HSE06 predicts that P on C's site next to vanadium (V, which isn't a vacancy) on Si's site in 4H-SiC (P63mc) (in its lowest form at each charge) (remark: not checked against measurements) has a lowest eigenvalue of the elastic dipole tensor in charge state 0 (positive for lattice expansion) of 13.0 eV, a P2 (q = 0), elastic dipole tensor eigenvalue with P1 ≤ P2 ≤ P3 (positive for expansion) of 26.2 eV and a largest eigenvalue of the defect force-dipole tensor at charge 0 (positive when the defect expands the lattice) of 26.2 eV.